DFT results

We ran HSE06-D3(BJ)//r2SCAN+rVV10 with a ωB97M-V cluster correction on the reaction O-BCl2* + H2O2 → O-BCl(OOH)* + HCl (co-reactant's ligand exchange; following O-H* + BCl3 → O-BCl2* + HCl; the grafted B is bonded to one O of the surface) on α-cristobalite SiO2(101) slab with 4.9 single Si–OH groups per square nanometer of surface (computational cell spanning 1.63 nm^2) (remark: r2SCAN+rVV10 missed its lab check on barriers) and found that its activation energy from the adsorbed state is 0.47 eV, its ΔE‡ relative to separated reactants is -0.30 eV, its reverse barrier height measured from the adsorbed product state is 0.55 eV and its overall barrier height including desorption, max(E_j − E_i) over all states i and later states j is 0.47 eV.
We ran r2SCAN+rVV10 on the etch step (*Ge)2(*GeH)Ge• + HCl(g) → (*Ge)2(*GeH)GeCl + H(g) (the dangling bond taking Cl from HCl) on (2×1)-reconstructed Ge(100) surface with each dimer atom capped by a single H (lateral cell size: 1.28 nm²) (remark: this method missed its lab check on barriers; semilocal DFT tends to lower or remove radicals' barriers) and found that its activation energy from the adsorbed state is 1.04 eV, its E(TS) − E(separated reactants) is 0.80 eV, its activation energy of the reverse reaction starting from the adsorbed products is 0.04 eV and its maximum energy increase from any state to any later state along the reaction path, counting desorption is 1.04 eV.